First-principles data

* YSeCl (No. 59): rev-vdW-DF2 bulk modulus 28 GPa
* AlNiO<sub>3</sub> (No. 161): PBEsol bulk modulus 238 GPa
* MoPb<sub>3</sub>S<sub>6</sub>Se<sub>2</sub> (No. 12): PET-MAD-S 1.6 (machine-learned potential) bulk modulus 28 GPa
* BaPbBr (No. 166): vdW-DF3-opt1 bulk modulus 31 GPa